- rhodium aluminum gallium silicide Rh4AlGaSi4 in C2/m, monoclinic: LDA (remark: doubtful: it includes the strain energy of another functional's geometry) energy of mixing from Rh2AlSi2 and Rh2GaSi2 in the P-3m1 structure 0.201 meV/atom